Fm-3m Ag(100) on R-3m AgScO2(01-12) | r²SCAN+rVV10 with HSE06 band edges (remark: this method failed a lab check: a barrier's change between two metals on one substrate) | electron barrier 1.45 eV | hole barrier 2.07 eV